Computed values

optB88-vdW//rev-vdW-DF2 predicts that CH3CHCH* → CH3CCH* + H* on the Al-terminated θ-CuAl2(001) surface (remark: the same calculation in rev-vdW-DF2 missed its lab check) has a forward barrier Ea,fwd, referenced to the adsorbed reactant of 1.02 eV.

optB88-vdW//rev-vdW-DF2 predicts that the reaction cyclo[C(CH2CH3)(SiCl)CHCHCHCH]* → (EtCp)* + SiCl* on Ni/Si-terminated NiSi(010) (axes b < a < c) (remark: the same calculation in rev-vdW-DF2 missed its lab check) has a forward barrier Ea,fwd, referenced to the adsorbed reactant of 0.75 eV.

RPBE//rev-vdW-DF2 predicts that the elementary step Mo(NH3)F6* → Mo(NH2)(HF)F5* on β-Mo2N(001) with Mo/N termination (remark: the program warned about an electronic state; only an estimate, as no saddle converged) has a forward barrier Ea,fwd, referenced to the adsorbed reactant of 1.66 eV.

RPBE//rev-vdW-DF2 predicts that the reaction Ir(MeCp)(chd)* → Ir(cyclo[CH2CHCHCHCHCH])(MeCp)* + H* on Ir(111) precovered with 5.6 NH per nm² (1.61 nm² cell, chd: 1,3-cyclohexadiene) (remark: the layer has a lower arrangement that the search missed; the search may have missed a lower arrangement of the layer; the reactant is unbound in this method, so this means little) has a forward barrier Ea,fwd, referenced to the adsorbed reactant of 1.63 eV.

rev-vdW-DF2 gives cleavage of hydrogen from surface-bound CNH, with CN and H both staying adsorbed, on C54-TiSi2(111) terminated by silicon (remark: this method missed its lab check; the surface itself rearranges) a forward barrier Ea,fwd, referenced to the adsorbed reactant of 1.04 eV.

RPBE//rev-vdW-DF2 gives Mo(CH3)Cl* dissociation into MoCl* and CH3* on Mo(321) a forward barrier Ea,fwd, referenced to the adsorbed reactant of 0.18 eV.

RPBE//rev-vdW-DF2 predicts that the reaction cyclo[CCHCHCHCHCH]* → CHCHCHCHCHC* on Ru/Si-terminated CsCl-type RuSi(110) has a forward barrier Ea,fwd, referenced to the adsorbed reactant of 1.55 eV.

optB88-vdW//rev-vdW-DF2 gives the splitting of SiH3CH3* into CH3* and SiH3* on the tetragonal WSi2(112) surface with silicon as the outermost layer (remark: the same calculation in rev-vdW-DF2 missed its lab check) a forward barrier Ea,fwd, referenced to the adsorbed reactant of 1.32 eV and a saddle-point energy with respect to the gaseous reactant of 0.95 eV.

r2SCAN+rVV10//rev-vdW-DF2 gives Si2H6(ads) → SiH3SiH2(ads) + H(ads) on Si-terminated IrSi(011) (axes b < a < c) (remark: the same calculation in rev-vdW-DF2 missed its lab check; it probably has a faster way to split) a forward barrier Ea,fwd, referenced to the adsorbed reactant of 0.14 eV and a saddle-point energy with respect to the gaseous reactant of -0.39 eV.

rev-vdW-DF2 predicts that the elementary step Si3H8* → SiH3SiH2SiH2* + H* on the Si termination of tetragonal MoSi2(112) at 12.1 nm⁻² O precoverage (1.24 nm² cell) (remark: this method missed its lab check on clean surfaces' barriers; the surface itself rearranges; the layer has a lower arrangement that the search missed; may include a further rebuilding of the surface; the saddle is mainly another motion than the bond's breaking) has a forward barrier Ea,fwd, referenced to the adsorbed reactant of 0.75 eV and a reverse reaction barrier with respect to separately adsorbed products of 0.99 eV.

rev-vdW-DF2 predicts that the reaction (Cp)* → CHCHCHCHCH* on Rh(111) precovered with 4.0 CO per nm² (1.01 nm² cell) (remark: this method missed its lab check on clean surfaces' barriers) has a forward barrier Ea,fwd, referenced to the adsorbed reactant of 1.14 eV, a reverse activation barrier from the adsorbed product of 0.65 eV and an ETS(covered) − ETS(clean), both relative to the gas phase of -0.28 eV.

optB88-vdW//rev-vdW-DF2 gives CHCHO* dissociation into HCO* and CH* on Ru(10-15) (remark: the same calculation in rev-vdW-DF2 missed its lab check) a forward barrier Ea,fwd, referenced to the adsorbed reactant of 0.81 eV.

rev-vdW-DF2 gives CHCC* → CCC* + H* on the Al-terminated Al3Ta(110) surface (remark: this method missed its lab check) a forward barrier Ea,fwd, referenced to the adsorbed reactant of 1.73 eV.

rev-vdW-DF2 gives the surface reaction CH2CH_ads → CH2C_ads + H_ads on NiAl(110), Al/Ni termination (remark: this method missed its lab check) a forward barrier Ea,fwd, referenced to the adsorbed reactant of 0.50 eV.

rev-vdW-DF2 gives SiHOCH3* → SiOCH3* + H* on the Si-terminated TaSi2(10-12) surface (remark: this method missed its lab check; the surface itself rearranges) a forward barrier Ea,fwd, referenced to the adsorbed reactant of 0.11 eV.

optB88-vdW//rev-vdW-DF2 gives H loss from Ta(NH3)I* to give Ta(NH2)I* and H* on the N-terminated (10-11) facet of epsilon-TaN (remark: the same calculation in rev-vdW-DF2 missed its lab check; the barrier may be too low, as DFT didn't follow the whole path) a forward barrier Ea,fwd, referenced to the adsorbed reactant of 0.66 eV.